Relaxed structures from a DFT study of Mn on Ge's site at the 90° Shockley partial in Ge (Fd-3m)

They can include metastable forms and reference structures, such as a clean host or a free molecule. Learned potentials proposed many of the starting structures, and made any amorphous part.

The defect in the dipole's cell (Ge575Mn, charge +1, net moment 4 μB), relaxed in r2SCAN:
576
Lattice="19.6782 -19.7375 0.0104 21.9969 19.7375 -0.0297 0 0 16.0607" pbc="T T T"
Ge 20.501 -16.855 0.015
Ge 22.786 -16.022 0.014
Ge 15.738 -13.553 0.007
Ge 22.691 -13.56 0.009
Ge 18.055 -12.733 0.009
Ge 24.972 -12.699 0.006
Ge 11.012 -10.289 0.01
Ge 18.021 -10.263 0.007
Ge 24.942 -10.255 0.003
Ge 20.341 -9.449 0.005
Ge 20.372 -6.982 0.008
Ge 15.73 -6.155 0.001
Ge 22.696 -6.163 0.003
Ge 29.568 -6.216 0.009
Ge 8.615 -6.146 0.008
Ge 29.594 -3.78 0.019
Ge 36.285 -3.768 -0.005
Ge 8.529 -3.67 -0.002
Ge 15.833 -3.685 0.004
Ge 22.805 -3.697 0.005
Ge 3.829 -2.881 0.022
Ge 18.204 -2.877 0.003
Ge 25.135 -2.878 -0.003
Ge 18.526 -0.422 0.011
Ge 1.123 0.412 0.035
Ge 20.862 0.416 -0.007
Ge 7.675 2.917 -0.003
Ge 21.167 2.871 0.004
Ge 35.531 2.852 -0.004
Ge 14.364 3.019 0.018
Ge 23.517 3.693 0.004
Ge 37.836 3.715 -0.017
Ge 16.666 3.766 0.005
Ge 30.67 6.075 0.006
Ge 16.727 6.205 0.009
Ge 23.625 6.158 0.001
Ge 33.01 6.948 -0.016
Ge 19.033 7.007 0.001
Ge 25.969 6.96 0.005
Ge 25.994 9.434 -0.001
Ge 12.157 9.46 -0.011
Ge 19.051 9.459 0.005
Ge 14.455 10.268 0.025
Ge 21.357 10.279 -0.004
Ge 28.325 10.253 0.009
Ge 21.315 12.742 -0.006
Ge 28.294 12.733 -0.005
Ge 16.706 13.527 -0.008
Ge 23.623 13.56 -0.009
Ge 23.519 16.024 -0.01
Ge 18.871 16.84 -0.011
Ge 31.882 -2.955 0.117
Ge 3.489 -0.415 0.085
Ge 7.95 0.447 0.074
Ge 30.692 3.571 0.073
Ge 14.417 12.706 0.061
Ge 13.927 0.642 0.276
Ge 32.245 -0.546 0.51
Ge 11.606 0.649 1.306
Ge 34.611 -0.579 1.743
Ge 11.046 3.001 1.844
Ge 12.198 -6.084 1.943
Ge 12.233 -3.579 1.877
Ge 24.354 0.396 1.939
Ge 8.718 7.067 1.94
Ge 17.038 -16.849 2.019
Ge 19.337 -16.018 2.023
Ge 19.228 -13.557 2.017
Ge 26.124 -13.526 2
Ge 14.532 -12.755 2.015
Ge 21.532 -12.737 2.014
Ge 14.517 -10.269 2.008
Ge 21.495 -10.277 2.011
Ge 28.375 -10.247 1.984
Ge 30.69 -9.492 2.005
Ge 9.843 -9.439 2.023
Ge 16.849 -9.446 2.017
Ge 23.798 -9.449 2.012
Ge 30.672 -7.072 2.013
Ge 16.879 -6.97 2.021
Ge 23.823 -6.997 2.011
Ge 9.846 -6.929 2.011
Ge 19.22 -6.163 2.016
Ge 26.131 -6.19 2.004
Ge 5.034 -3.692 2.035
Ge 19.329 -3.694 2.022
Ge 26.21 -3.743 2.006
Ge 28.516 -2.973 2.038
Ge 35.159 -2.963 2.007
Ge 21.676 -2.873 2.01
Ge 7.356 -2.83 2.043
Ge 14.676 -2.816 1.988
Ge 29.012 -0.583 1.988
Ge 21.979 -0.416 1.992
Ge 17.493 0.423 2.041
Ge 39.347 0.419 1.989
Ge 31.926 2.69 2.047
Ge 4.265 2.886 2.015
Ge 17.726 2.882 2.017
Ge 24.685 2.851 1.995
Ge 27.09 3.617 1.992
Ge 34.24 3.634 1.987
Ge 20.049 3.702 2.011
Ge 6.512 3.767 1.981
Ge 13.277 3.897 1.998
Ge 27.151 6.105 1.997
Ge 34.203 6.119 1.987
Ge 20.156 6.164 2.009
Ge 13.303 6.304 2.013
Ge 29.512 6.905 2.032
Ge 15.612 7.039 2.015
Ge 22.477 6.988 2.005
Ge 29.517 9.413 2.012
Ge 15.609 9.47 2.026
Ge 22.508 9.454 2.005
Ge 17.904 10.286 2.009
Ge 24.831 10.271 2.002
Ge 17.856 12.736 2.007
Ge 24.8 12.742 2.001
Ge 20.149 13.558 2.001
Ge 27.12 13.574 2.002
Ge 20.036 16.015 1.992
Ge 22.323 16.846 1.992
Ge 22 19.311 2.002
Ge 32.946 -6.234 2.095
Ge 15.179 -0.384 2.087
Ge 4.668 0.432 2.089
Ge 32.892 -3.797 2.164
Ge 7.082 -0.358 2.198
Mn 31.273 0.334 2.537
Ge 11.742 -0.358 3.609
Ge 35.709 0.366 3.821
Ge 11.129 -2.766 3.911
Ge 38.137 -0.429 3.934
Ge 27.741 0.313 3.903
Ge 9.893 3.853 3.865
Ge 9.874 6.277 3.925
Ge 20.508 -16.85 4.03
Ge 22.792 -16.014 4.032
Ge 15.728 -13.575 4.019
Ge 22.687 -13.559 4.023
Ge 18.048 -12.748 4.023
Ge 24.977 -12.731 4.018
Ge 11.009 -10.303 4.027
Ge 18.019 -10.278 4.02
Ge 24.936 -10.284 4.016
Ge 20.339 -9.46 4.019
Ge 27.231 -9.466 4
Ge 13.336 -9.426 4.007
Ge 20.373 -6.994 4.019
Ge 27.232 -7.037 4.014
Ge 13.35 -6.922 3.986
Ge 29.544 -6.302 4.023
Ge 22.691 -6.168 4.016
Ge 8.684 -6.059 4.029
Ge 15.711 -6.129 4.026
Ge 29.563 -3.898 4.035
Ge 22.8 -3.707 4.015
Ge 36.297 -3.745 4.027
Ge 15.787 -3.646 4.036
Ge 8.67 -3.537 4.023
Ge 3.8 -2.89 4.03
Ge 18.18 -2.862 4.03
Ge 25.12 -2.887 4.008
Ge 3.469 -0.424 4.036
Ge 25.393 -0.43 3.971
Ge 1.14 0.42 4.011
Ge 20.877 0.413 4.032
Ge 28.226 2.759 4.018
Ge 35.489 2.847 3.974
Ge 14.299 2.909 3.983
Ge 21.179 2.871 4.015
Ge 7.625 3.017 4.015
Ge 16.611 3.712 4.018
Ge 23.531 3.689 3.999
Ge 37.813 3.69 3.992
Ge 16.704 6.169 4.02
Ge 23.637 6.16 4.006
Ge 33.003 6.927 4.004
Ge 19.015 6.984 4.013
Ge 25.984 6.965 3.997
Ge 12.164 7.071 4.017
Ge 19.04 9.441 4.011
Ge 26.013 9.449 4.003
Ge 12.152 9.491 4.023
Ge 14.462 10.261 4.035
Ge 21.346 10.268 4.011
Ge 28.35 10.285 4.008
Ge 21.306 12.731 4.007
Ge 28.342 12.785 4.003
Ge 16.705 13.542 4.018
Ge 23.612 13.549 4.005
Ge 23.498 16.011 3.998
Ge 18.877 16.854 3.993
Ge 18.505 -0.407 4.088
Ge 14.036 0.446 4.066
Ge 30.691 3.498 4.063
Ge 30.666 6.03 4.058
Ge 14.431 12.69 4.061
Ge 31.761 -2.916 4.205
Ge 8.05 0.627 4.3
Ge 31.131 -0.562 4.841
Ge 10.36 0.637 5.343
Ge 28.858 -0.67 5.827
Ge 39.333 0.408 5.939
Ge 10.927 2.979 5.873
Ge 17.016 -16.861 6.032
Ge 19.321 -16.032 6.037
Ge 19.22 -13.568 6.034
Ge 26.123 -13.511 6.04
Ge 14.55 -12.742 6.026
Ge 21.525 -12.747 6.033
Ge 14.524 -10.262 6.013
Ge 21.486 -10.287 6.03
Ge 28.384 -10.259 6.003
Ge 23.789 -9.465 6.023
Ge 30.686 -9.464 6.04
Ge 9.84 -9.445 6.034
Ge 16.856 -9.447 6.025
Ge 16.886 -6.976 6.023
Ge 23.805 -7.016 6.027
Ge 30.679 -7.044 6.049
Ge 9.844 -6.94 6.034
Ge 19.226 -6.167 6.024
Ge 26.108 -6.216 6.02
Ge 12.19 -6.091 6.009
Ge 26.161 -3.782 6.025
Ge 5.015 -3.713 6.027
Ge 19.339 -3.702 6.025
Ge 12.219 -3.588 5.986
Ge 28.458 -3.049 6.021
Ge 21.685 -2.875 6.022
Ge 35.156 -2.911 6.029
Ge 7.319 -2.824 6.019
Ge 21.997 -0.421 6.029
Ge 34.859 -0.442 5.958
Ge 24.335 0.411 5.997
Ge 4.27 2.899 6.028
Ge 17.713 2.876 6.029
Ge 24.662 2.866 6.014
Ge 13.238 3.742 5.999
Ge 20.046 3.695 6.018
Ge 27.045 3.656 5.993
Ge 34.308 3.662 6.021
Ge 6.524 3.789 6.044
Ge 27.131 6.133 6.012
Ge 34.228 6.14 6.009
Ge 13.271 6.188 6.008
Ge 20.153 6.161 6.02
Ge 29.485 6.939 6.029
Ge 8.734 7.045 5.959
Ge 15.578 6.995 6.026
Ge 22.479 6.977 6.013
Ge 15.593 9.439 6.039
Ge 22.507 9.445 6.015
Ge 29.506 9.435 6.02
Ge 17.896 10.254 6.017
Ge 24.831 10.257 6.011
Ge 17.86 12.702 6.01
Ge 24.794 12.728 6.008
Ge 20.146 13.557 6.011
Ge 27.112 13.556 6.009
Ge 20.042 16.02 6.003
Ge 22.332 16.848 6.005
Ge 22.024 19.319 5.981
Ge 32.974 -6.252 6.084
Ge 32.934 -3.828 6.127
Ge 14.63 -2.815 6.068
Ge 6.803 -0.385 6.129
Ge 4.5 0.429 6.068
Ge 17.323 0.429 6.097
Ge 31.993 2.779 6.13
Ge 14.897 -0.347 6.205
Ge 32.589 0.367 6.512
Ge 10.227 -0.391 7.623
Ge 10.851 -2.804 7.918
Ge 27.899 0.338 7.884
Ge 36.025 0.374 7.929
Ge 9.894 3.839 7.913
Ge 20.505 -16.855 8.044
Ge 22.789 -16.021 8.045
Ge 15.731 -13.565 8.039
Ge 22.693 -13.559 8.04
Ge 18.049 -12.739 8.042
Ge 24.975 -12.696 8.038
Ge 11.007 -10.3 8.044
Ge 18.016 -10.269 8.039
Ge 24.945 -10.251 8.034
Ge 13.342 -9.455 8.022
Ge 20.337 -9.452 8.037
Ge 27.248 -9.434 8.01
Ge 13.374 -6.967 8
Ge 20.368 -6.986 8.039
Ge 27.266 -6.993 8.026
Ge 15.727 -6.159 8.032
Ge 22.69 -6.165 8.034
Ge 8.613 -6.146 8.038
Ge 36.312 -3.79 8.009
Ge 8.527 -3.669 8.029
Ge 15.831 -3.688 8.034
Ge 22.796 -3.7 8.039
Ge 3.828 -2.882 8.049
Ge 18.202 -2.878 8.032
Ge 25.123 -2.881 8.029
Ge 18.528 -0.423 8.04
Ge 25.494 -0.431 7.971
Ge 38.331 -0.432 7.988
Ge 20.864 0.415 8.017
Ge 28.211 2.804 7.988
Ge 35.52 2.817 8.028
Ge 7.676 2.916 8.027
Ge 21.167 2.871 8.03
Ge 14.365 3.019 8.047
Ge 23.518 3.693 8.022
Ge 37.823 3.704 8.024
Ge 16.668 3.766 8.034
Ge 30.65 6.082 8.037
Ge 16.728 6.206 8.035
Ge 23.624 6.158 8.027
Ge 9.867 6.261 7.968
Ge 32.998 6.931 8.014
Ge 12.169 7.034 8.011
Ge 19.035 7.007 8.028
Ge 25.969 6.958 8.022
Ge 25.992 9.433 8.024
Ge 12.161 9.456 8.018
Ge 19.051 9.46 8.03
Ge 21.358 10.278 8.023
Ge 28.324 10.251 8.031
Ge 21.315 12.74 8.019
Ge 28.293 12.732 8.022
Ge 16.719 13.511 8.015
Ge 23.623 13.558 8.018
Ge 23.518 16.022 8.015
Ge 18.89 16.835 8.014
Ge 29.576 -6.195 8.05
Ge 29.608 -3.75 8.06
Ge 3.491 -0.416 8.11
Ge 1.127 0.412 8.058
Ge 7.949 0.447 8.104
Ge 30.625 3.58 8.053
Ge 14.461 10.257 8.05
Ge 14.43 12.692 8.08
Ge 31.918 -2.974 8.179
Ge 13.93 0.641 8.306
Ge 32.499 -0.643 8.765
Ge 11.607 0.648 9.335
Ge 34.804 -0.632 9.784
Ge 12.233 -3.578 9.906
Ge 11.047 3 9.874
Ge 17.046 -16.852 10.048
Ge 19.232 -13.556 10.046
Ge 26.125 -13.528 10.03
Ge 14.501 -12.796 10.045
Ge 21.535 -12.734 10.044
Ge 14.498 -10.298 10.038
Ge 21.498 -10.273 10.041
Ge 28.377 -10.25 10.014
Ge 16.835 -9.464 10.048
Ge 30.692 -9.498 10.034
Ge 23.802 -9.441 10.042
Ge 30.681 -7.08 10.04
Ge 23.829 -6.986 10.041
Ge 9.844 -6.928 10.041
Ge 19.212 -6.17 10.047
Ge 26.138 -6.172 10.033
Ge 12.197 -6.083 9.973
Ge 26.228 -3.717 10.037
Ge 35.22 -3.025 10.044
Ge 21.667 -2.876 10.042
Ge 14.676 -2.815 10.019
Ge 28.788 -0.457 9.998
Ge 21.962 -0.417 10.029
Ge 24.328 0.404 9.98
Ge 39.373 0.42 10.014
Ge 4.266 2.885 10.045
Ge 17.729 2.884 10.047
Ge 24.666 2.858 10.027
Ge 34.171 3.526 10.024
Ge 27.061 3.639 10.021
Ge 20.053 3.703 10.042
Ge 6.513 3.765 10.012
Ge 13.278 3.895 10.028
Ge 27.137 6.122 10.028
Ge 34.158 6.05 10.018
Ge 20.156 6.165 10.039
Ge 13.305 6.301 10.042
Ge 15.615 7.035 10.044
Ge 22.479 6.986 10.035
Ge 8.719 7.064 9.97
Ge 29.51 9.425 10.04
Ge 22.507 9.453 10.035
Ge 17.909 10.281 10.039
Ge 24.831 10.267 10.032
Ge 17.865 12.728 10.037
Ge 24.798 12.74 10.031
Ge 20.156 13.553 10.031
Ge 27.118 13.573 10.031
Ge 20.047 16.008 10.022
Ge 22.33 16.843 10.022
Ge 22.017 19.31 10.029
Ge 19.342 -16.017 10.052
Ge 9.84 -9.437 10.052
Ge 16.87 -6.983 10.052
Ge 32.97 -6.284 10.127
Ge 5.03 -3.693 10.064
Ge 19.321 -3.7 10.054
Ge 28.54 -2.92 10.072
Ge 7.353 -2.83 10.073
Ge 15.182 -0.383 10.118
Ge 4.663 0.43 10.12
Ge 17.497 0.424 10.072
Ge 31.706 2.763 10.132
Ge 29.495 6.922 10.059
Ge 15.614 9.465 10.054
Ge 32.95 -3.861 10.179
Ge 7.078 -0.359 10.228
Ge 31.075 0.357 10.438
Ge 11.743 -0.357 11.638
Ge 11.129 -2.765 11.94
Ge 35.791 0.36 11.861
Ge 9.893 3.851 11.895
Ge 15.727 -13.579 12.047
Ge 24.978 -12.732 12.047
Ge 18.018 -10.28 12.049
Ge 24.936 -10.285 12.045
Ge 20.339 -9.46 12.048
Ge 27.23 -9.469 12.028
Ge 13.333 -9.428 12.036
Ge 20.372 -6.995 12.048
Ge 27.229 -7.04 12.04
Ge 13.349 -6.923 12.015
Ge 29.54 -6.312 12.042
Ge 22.69 -6.167 12.046
Ge 22.797 -3.706 12.045
Ge 25.117 -2.885 12.039
Ge 25.354 -0.426 12.022
Ge 38.187 -0.433 11.967
Ge 1.137 0.419 12.05
Ge 27.671 0.371 11.99
Ge 35.493 2.83 12.004
Ge 14.3 2.909 12.014
Ge 7.625 3.015 12.045
Ge 16.613 3.713 12.049
Ge 23.531 3.691 12.042
Ge 37.813 3.689 12.014
Ge 23.635 6.162 12.041
Ge 9.875 6.274 11.954
Ge 33 6.926 12.036
Ge 19.016 6.984 12.046
Ge 25.981 6.966 12.039
Ge 12.165 7.066 12.046
Ge 19.04 9.441 12.046
Ge 26.01 9.451 12.038
Ge 21.347 10.267 12.044
Ge 28.346 10.291 12.042
Ge 21.306 12.729 12.042
Ge 28.339 12.788 12.034
Ge 23.612 13.548 12.037
Ge 23.498 16.01 12.033
Ge 18.898 16.847 12.03
Ge 20.512 -16.851 12.06
Ge 22.794 -16.015 12.061
Ge 22.688 -13.56 12.052
Ge 18.047 -12.749 12.05
Ge 11.007 -10.302 12.054
Ge 8.683 -6.057 12.059
Ge 15.709 -6.13 12.056
Ge 29.56 -3.907 12.055
Ge 36.328 -3.772 12.077
Ge 15.786 -3.647 12.066
Ge 8.669 -3.535 12.053
Ge 3.799 -2.892 12.064
Ge 18.178 -2.862 12.062
Ge 3.467 -0.425 12.072
Ge 18.504 -0.407 12.123
Ge 14.037 0.447 12.096
Ge 20.877 0.415 12.074
Ge 28.174 2.807 12.069
Ge 21.179 2.873 12.05
Ge 30.646 6.085 12.101
Ge 16.705 6.169 12.053
Ge 12.156 9.484 12.051
Ge 14.469 10.243 12.07
Ge 14.448 12.666 12.102
Ge 16.72 13.522 12.057
Ge 31.791 -3.011 12.193
Ge 30.613 3.584 12.165
Ge 8.048 0.625 12.331
Ge 31.213 -0.661 12.707
Ge 10.36 0.637 13.373
Ge 28.922 -0.652 13.806
Ge 10.926 2.979 13.904
Ge 14.526 -10.258 14.041
Ge 28.383 -10.261 14.031
Ge 26.114 -6.208 14.046
Ge 12.191 -6.089 14.038
Ge 12.219 -3.587 14.015
Ge 28.477 -3.034 14.038
Ge 34.908 -0.442 13.97
Ge 39.326 0.408 13.994
Ge 13.237 3.742 14.03
Ge 34.318 3.674 14.043
Ge 34.234 6.149 14.038
Ge 13.271 6.188 14.04
Ge 8.734 7.043 13.988
Ge 22.479 6.978 14.049
Ge 22.507 9.445 14.049
Ge 24.83 10.258 14.047
Ge 24.794 12.729 14.042
Ge 20.146 13.556 14.048
Ge 27.112 13.557 14.042
Ge 20.044 16.019 14.047
Ge 22.332 16.848 14.044
Ge 22.018 19.318 14.025
Ge 17.019 -16.859 14.058
Ge 19.323 -16.03 14.063
Ge 19.221 -13.566 14.062
Ge 26.122 -13.513 14.069
Ge 14.555 -12.736 14.053
Ge 21.527 -12.745 14.061
Ge 21.488 -10.284 14.059
Ge 23.791 -9.461 14.051
Ge 30.686 -9.469 14.064
Ge 9.84 -9.441 14.063
Ge 16.858 -9.445 14.054
Ge 30.677 -7.05 14.07
Ge 16.888 -6.974 14.052
Ge 23.81 -7.01 14.055
Ge 9.844 -6.937 14.062
Ge 32.975 -6.264 14.11
Ge 19.228 -6.166 14.054
Ge 26.175 -3.77 14.05
Ge 5.016 -3.713 14.06
Ge 19.34 -3.701 14.056
Ge 21.686 -2.874 14.055
Ge 35.153 -2.916 14.053
Ge 7.319 -2.824 14.051
Ge 14.63 -2.814 14.098
Ge 22.001 -0.419 14.073
Ge 4.498 0.428 14.101
Ge 17.32 0.43 14.129
Ge 24.343 0.412 14.064
Ge 31.993 2.815 14.143
Ge 4.27 2.898 14.059
Ge 17.712 2.876 14.061
Ge 24.662 2.868 14.061
Ge 20.045 3.696 14.053
Ge 27.046 3.659 14.077
Ge 6.524 3.788 14.074
Ge 27.13 6.137 14.059
Ge 20.153 6.162 14.054
Ge 15.578 6.993 14.062
Ge 29.479 6.958 14.084
Ge 15.593 9.436 14.08
Ge 29.503 9.447 14.057
Ge 17.896 10.252 14.056
Ge 17.862 12.701 14.058
Ge 32.932 -3.842 14.161
Ge 6.802 -0.386 14.162
Ge 14.895 -0.346 14.236
Ge 32.63 0.4 14.341
Ge 10.229 -0.391 15.653
Ge 10.853 -2.804 15.948
Ge 9.894 3.84 15.944
Ge 27.244 -9.441 16.038
Ge 13.377 -6.961 16.029
Ge 25.565 -0.435 16.008
Ge 38.283 -0.429 16.034
Ge 28.025 0.29 15.965
Ge 35.961 0.392 15.999
Ge 28.273 2.774 16.038
Ge 9.867 6.263 15.998
Ge 12.167 7.038 16.042
Ge 13.348 -9.447 16.051
Ge 27.259 -7.002 16.053
